First-principles data

formula	case	method	remark	result
the gas-phase reaction MoCp2 + B(OH)(OSiH3)2 → MoH(OB(OSiH3)2)Cp2	second reactant: a molecular model of boron's hydroxyl; surface modeled: silica	ωB97M-V//ωB97X-D3(BJ)	not checked against measurements	H(products) − H(reactants) at 298 K -100.1 kJ mol⁻¹; Δ$_r$G(100 °C, 1 bar) -22.1 kJ mol⁻¹; Δ$_r$G(200 °C, 1 bar) -1.0 kJ mol⁻¹; Δ$_r$G(300 °C, 1 bar) 20.0 kJ mol⁻¹; Δ$_r$G(400 °C, 1 bar) 40.9 kJ mol⁻¹
gas-phase abstraction Rh(MeCp)(chd) + CH3 → Rh(cyclo[C(CH2)CHCHCHCH])(chd) + CH4	chd: 1,3-cyclohexadiene	ωB97M-V//ωB97X-D3(BJ)	this method missed its lab check on transition metals' reaction enthalpies	H(products) − H(reactants) at 298 K -54.7 kJ mol⁻¹; Δ$_r$G(100 °C, 1 bar) -52.1 kJ mol⁻¹; Δ$_r$G(200 °C, 1 bar) -51.2 kJ mol⁻¹; Δ$_r$G(300 °C, 1 bar) -50.3 kJ mol⁻¹; Δ$_r$G(400 °C, 1 bar) -49.3 kJ mol⁻¹
the gas-phase protolysis Si(CH3)2(OH)2 + H2O → Si(CH3)(OH)3 + CH4	-	CCSD(T)//ωB97X-D3(BJ)	-	H(products) − H(reactants) at 298 K -115.7 kJ mol⁻¹
gas-phase reaction CH3CH2NH2 → CH2NH2 + CH3	-	r²SCAN+rVV10//PBE0-D3(BJ)	not checked against measurements	298 K enthalpy of reaction 311.2 kJ mol⁻¹
homogeneous gas-phase protolytic reaction between GeHF$_3$ and HF producing GeF$_4$ and H$_2$	-	ωB97M-V//ωB97X-D3(BJ)	-	H(products) − H(reactants) at 298 K -32.5 kJ mol⁻¹; Δ$_r$G(100 °C, 1 bar) -19.6 kJ mol⁻¹; Δ$_r$G(200 °C, 1 bar) -16.5 kJ mol⁻¹; Δ$_r$G(300 °C, 1 bar) -13.5 kJ mol⁻¹; Δ$_r$G(400 °C, 1 bar) -10.7 kJ mol⁻¹
ligand redistribution MoOF$_4$(g) + TiCl$_4$(g) → MoOClF$_3$(g) + TiCl$_3$F(g)	-	CCSD(T)//ωB97X-D3(BJ)	not checked against measurements	H(products) − H(reactants) at 298 K -0.6 kJ mol⁻¹
WOF$_4$(g) + CH$_3$C(O)OH(g) → WO(CH$_3$C(O)O)F$_3$(g) + HF(g)	-	PBE0-D3(BJ)//ωB97X-D3(BJ)	the same calculation in ωB97M-V missed its lab check on transition metals' reaction enthalpies	H(products) − H(reactants) at 298 K 5.2 kJ mol⁻¹
the gas-phase reaction RuCp2 + Si(OCH3)(OSiH3)3 → Ru(CH3O)Cp + Si(OSiH3)3(cyclo[CHCHCHCHCH])	second reactant: a molecular model of a methoxy group; surface modeled: silica	PBE0-D3(BJ)//ωB97X-D3(BJ)	not checked against measurements	H(products) − H(reactants) at 298 K 333.9 kJ mol⁻¹
homogeneous gas-phase protolytic reaction between SiBr$_2$(OCH$_3$)$_2$ and CH$_3$OH producing SiBr(OCH$_3$)$_3$ and HBr	-	r²SCAN-D4//ωB97X-D3(BJ)	-	H(products) − H(reactants) at 298 K -29.4 kJ mol⁻¹
reaction of AlF$_3$ with Si$_2$Cl$_6$ to form Al(SiCl$_3$)F$_2$ and SiCl$_3$F in the gas phase	-	PBE0-D3(BJ)//ωB97X-D3(BJ)	not checked against measurements	H(products) − H(reactants) at 298 K 29.8 kJ mol⁻¹
homogeneous gas-phase protolytic reaction between SiF$_3$OCH$_3$ and CH$_3$OH producing SiF$_2$(OCH$_3$)$_2$ and HF	-	CCSD(T)//ωB97X-D3(BJ)	-	H(products) − H(reactants) at 298 K 30.8 kJ mol⁻¹
Co(acac)2 + SiH$_2$Cl$_2$ → Co(acac)Cl + SiH$_2$ClOC(CH$_3$)(CHC(CH$_3$)(O)) (gas phase)	acac: acetylacetonate	PW6B95-D3(BJ)//ωB97X-D3(BJ)	not checked against measurements	H(products) − H(reactants) at 298 K 48.1 kJ mol⁻¹
gas-phase insertion SiH(N(CH3)2)3 + SiF2 → CH3N(CH3)Si(N(CH3)2)(SiHF2)N(CH3)CH3	-	PW6B95-D3(BJ)//ωB97X-D3(BJ)	-	H(products) − H(reactants) at 298 K -120.8 kJ mol⁻¹
gas-phase protolysis WH2Cp2 + PH3 → WH2(PH2)Cp + CpH	-	PW6B95-D3(BJ)//ωB97X-D3(BJ)	the same calculation in ωB97M-V missed its lab check on transition metals' reaction enthalpies	H(products) − H(reactants) at 298 K 241.6 kJ mol⁻¹
gas-phase protolysis MoCp2Cl2 + N2H4 → Mo(NH2NH)Cp2Cl + HCl	-	r²SCAN-D4//ωB97X-D3(BJ)	the same calculation in ωB97M-V missed its lab check on transition metals' reaction enthalpies	H(products) − H(reactants) at 298 K 61.8 kJ mol⁻¹
homogeneous gas-phase protolytic reaction between MoOCl$_3$I and HI producing MoOCl$_2$I$_2$ and HCl	-	PW6B95-D3(BJ)//ωB97X-D3(BJ)	the same calculation in ωB97M-V missed its lab check on transition metals' reaction enthalpies	H(products) − H(reactants) at 298 K -4.9 kJ mol⁻¹